{"formula": "slab model of the antipolar orthorhombic Pbca HfO2 (001) surface (free-standing, 6 cation layers)", "case": "indexed on a 10.0 × 5.2 × 5.0 Å cell, bare, doped with 1 Si for Hf per 52 Å² cell, dopants in the second cation layer", "xc": "r²SCAN+rVV10", "remark": "this method missed its lab check; includes a lasting rearrangement of the host", "ΔE_seg of Si from the film centre (favourable if < 0) [eV per Si]": -1.604}